r²SCAN with half a core hole gives an O atom (neighbours In at 2.13 Å (which has 6 O), In at 2.13 Å (6 O), In at 2.14 Å (5 O), In at 2.45 Å (6 O)) in a-InGaO (In:Ga = 2:1) (defect-free, melt-quenched sample 7, broadened by 1 eV, energy scale aligned to the experimental peak of ZnO) (remark: not checked against measurements; a learned potential made the glass) an O K-edge XAS peak cross-section (1st of 3 peaks) of 1.15 Mb, an oxygen K-edge photoabsorption cross section at peak 2 of 3 of 0.95 Mb and an O K-edge XAS peak height (absolute cross section, 3rd of 3 peaks) of 0.45 Mb.
r²SCAN with half a core hole predicts that an O atom (neighbours In at 2.09 Å (which has 5 O), In at 2.09 Å (5 O), Ga at 2.09 Å (6 O)) in amorphous indium gallium zinc oxide with an atomic ratio of In:Ga:Zn = 2:3:1 (defect-free, melt-quenched sample 4, broadened by 1 eV, energy scale aligned to the experimental peak of ZnO) (remark: not checked against measurements; a learned potential made the glass) has an O K-edge XAS peak cross-section (1st of 4 peaks) of 0.85 Mb, an oxygen K-edge photoabsorption cross section at peak 2 of 4 of 1.14 Mb, an O K-edge XAS peak height (absolute cross section, 3rd of 4 peaks) of 0.76 Mb and a peak absorption cross section σ_peak at the oxygen K edge (4th peak out of 4) of 0.48 Mb.
r²SCAN with half a core hole predicts that an O atom (neighbours Ga at 1.85 Å (which has 4 O), In at 2.14 Å (5 O), In at 2.18 Å (5 O); 2.61 Å from the defect) at an O vacancy (charge 0; the missing O was bonded to 3 In and 1 Ga; nearest metals In at 1.5 Å, In at 2.4 Å, Ga at 2.5 Å, In at 2.6 Å and In at 2.8 Å) in a-InGaO (In:Ga = 3:1) (1 eV smearing, energy calibration from the experimental ZnO peak position) (remark: not checked against measurements; a learned potential made the glass; it may ionize in a larger cell; includes a lasting rearrangement of the glass) has an O K-edge XAS peak cross-section (1st of 6 peaks) of 1.01 Mb, an oxygen K-edge photoabsorption cross section at peak 2 of 6 of 0.95 Mb, an O K-edge XAS peak height (absolute cross section, 3rd of 6 peaks) of 0.92 Mb, a peak absorption cross section σ_peak at the oxygen K edge (4th peak out of 6) of 0.85 Mb, a peak absorption cross section σ_peak at the oxygen K edge (5th peak out of 6) of 0.61 Mb and a peak absorption cross section σ_peak at the oxygen K edge (6th peak out of 6) of 0.48 Mb.
r²SCAN with a full core hole gives an O atom (neighbours Zn at 1.94 Å (which has 4 O), In at 2.17 Å (5 O), In at 2.28 Å (5 O), In at 2.33 Å (5 O)) in a-InZnO (In:Zn = 2:1) (defect-free, melt-quenched sample 3, broadened by 1 eV, energy scale aligned to the experimental peak of ZnO) (remark: not checked against measurements; a learned potential made the glass) an O K-edge XAS peak cross-section (1st of 5 peaks) of 0.94 Mb, an oxygen K-edge photoabsorption cross section at peak 2 of 5 of 0.82 Mb, an O K-edge XAS peak height (absolute cross section, 3rd of 5 peaks) of 0.57 Mb, a peak absorption cross section σ_peak at the oxygen K edge (4th peak out of 5) of 0.56 Mb and a peak absorption cross section σ_peak at the oxygen K edge (5th peak out of 5) of 0.32 Mb.
LAK with a full core hole on r²SCAN geometries gives the mean spectrum of 8 random O atoms in amorphous In-Zn oxide (In:Zn = 1:1) (defect-free, quenched sample 7, 1 eV broadening, energy scale calibrated to ZnO's measured peak) (remark: not checked against measurements; a learned potential made the glass) an O K-edge XAS peak cross-section (1st of 2 peaks) of 0.82 Mb and an oxygen K-edge photoabsorption cross section at peak 2 of 2 of 0.74 Mb.
r²SCAN with a full core hole predicts that an O atom (of a hydroxyl; neighbours In at 2.22 Å (which has 6 O), In at 2.24 Å (7 O), In at 2.35 Å (6 O); H at 0.984 Å; 0.98 Å from the defect) at interstitial H (charge +1; as a hydroxyl; nearest metals Ga at 2.4 Å, In at 2.6 Å, In at 2.7 Å, In at 2.9 Å and Ga at 3.1 Å) in a-InGaO (In:Ga = 1:2) (1 eV smearing, energy calibration from the experimental ZnO peak position) (remark: not checked against measurements; a learned potential made the glass) has an O K-edge XAS peak cross-section (1st of 4 peaks) of 0.68 Mb, an oxygen K-edge photoabsorption cross section at peak 2 of 4 of 1.17 Mb, an O K-edge XAS peak height (absolute cross section, 3rd of 4 peaks) of 1.24 Mb and a peak absorption cross section σ_peak at the oxygen K edge (4th peak out of 4) of 0.45 Mb.
LAK with a full core hole on r²SCAN geometries gives the mean spectrum of 8 random O atoms in a-GaZnO (Ga:Zn = 1:2) (defect-free, melt-quenched sample 6, broadened by 1 eV, energy scale aligned to the experimental peak of ZnO) (remark: not checked against measurements; a learned potential made the glass) an absorption cross-section at the only O K-edge peak of 1.09 Mb.
r²SCAN with a full core hole predicts that an O atom (of a hydroxyl; neighbours In at 2.16 Å (which has 6 O), In at 2.22 Å (5 O), Zn at 2.28 Å (5 O); H at 0.964 Å; 0.96 Å from the defect) at interstitial H (charge +1; as a hydroxyl; nearest metals In at 2.7 Å, In at 2.8 Å, Zn at 2.8 Å, Zn at 2.8 Å and Ga at 3.1 Å) in amorphous indium gallium zinc oxide with an atomic ratio of In:Ga:Zn = 2:1:3 (1 eV smearing, energy calibration from the experimental ZnO peak position) (remark: not checked against measurements; a learned potential made the glass; includes a lasting rearrangement of the glass) has an O K-edge XAS peak cross-section (1st of 2 peaks) of 1.39 Mb and an oxygen K-edge photoabsorption cross section at peak 2 of 2 of 1.03 Mb.
LAK with a full core hole on r²SCAN geometries predicts that an O atom (neighbours Ga at 1.90 Å (which has 4 O), Ga at 2.02 Å (5 O), In at 2.03 Å (4 O), Zn at 2.36 Å (5 O)) in amorphous InGaZnO4 (cooled at 3 K/ps) (defect-free, quenched sample 5, 1 eV broadening, energy scale calibrated to ZnO's measured peak) (remark: not checked against measurements; a learned potential made the glass) has an O K-edge XAS peak cross-section (1st of 2 peaks) of 1.09 Mb and an oxygen K-edge photoabsorption cross section at peak 2 of 2 of 0.55 Mb.
r²SCAN with half a core hole gives an O atom (neighbours Ga at 1.88 Å (which has 4 O), Ga at 1.90 Å (4 O), In at 2.12 Å (6 O)) in amorphous indium gallium zinc oxide with an atomic ratio of In:Ga:Zn = 2:2:1 (defect-free, melt-quenched sample 7, broadened by 1 eV, energy scale aligned to the experimental peak of ZnO) (remark: not checked against measurements; a learned potential made the glass) an O K-edge XAS peak cross-section (1st of 3 peaks) of 1.12 Mb, an oxygen K-edge photoabsorption cross section at peak 2 of 3 of 1.16 Mb and an O K-edge XAS peak height (absolute cross section, 3rd of 3 peaks) of 0.43 Mb.
r²SCAN with a full core hole predicts that an O atom (neighbours Zn at 1.90 Å (which has 4 O), Zn at 1.95 Å (4 O), Zn at 2.01 Å (4 O), In at 2.16 Å (5 O)) in a-InZnO (In:Zn = 1:3) (defect-free, melt-quenched sample 7, broadened by 1 eV, energy scale aligned to the experimental peak of ZnO) (remark: not checked against measurements; a learned potential made the glass) has an O K-edge XAS peak cross-section (1st of 2 peaks) of 1.07 Mb and an oxygen K-edge photoabsorption cross section at peak 2 of 2 of 0.50 Mb.
LAK with a full core hole on r²SCAN geometries gives an O atom (neighbours Ga at 1.94 Å (which has 5 O), Zn at 2.04 Å (4 O), Zn at 2.13 Å (4 O), In at 2.16 Å (4 O); 2.65 Å from the defect) at an O vacancy (charge 0; the missing O was bonded to 3 In and 1 Zn; nearest metals In at 1.8 Å, In at 2.0 Å, Zn at 2.1 Å, In at 2.6 Å and Ga at 3.3 Å) in amorphous indium gallium zinc oxide with an atomic ratio of In:Ga:Zn = 2:1:1 (1 eV smearing, energy calibration from the experimental ZnO peak position) (remark: not checked against measurements; a learned potential made the glass) an O K-edge XAS peak cross-section (1st of 4 peaks) of 0.99 Mb, an oxygen K-edge photoabsorption cross section at peak 2 of 4 of 0.72 Mb, an O K-edge XAS peak height (absolute cross section, 3rd of 4 peaks) of 0.44 Mb and a peak absorption cross section σ_peak at the oxygen K edge (4th peak out of 4) of 0.58 Mb.